According to TASK, interstitial O near the interface of amorphous Al2O3 on amorphous SiO2 (2.7 Å into the amorphous Al2O3 from interface 1, bonded to 1 Al + 1 Si at charge 0, bonded to 3 Al at charge -2) (remark: one site in one model; shallow levels aren't counted; includes a wider rearrangement of the stack; the defect moves or rebonds away from this site) has a stable charge state at the a-Al2O3 VBM of 0.00 e and a stable charge state with the Fermi level at the conduction band minimum of a-Al2O3 of -2 e.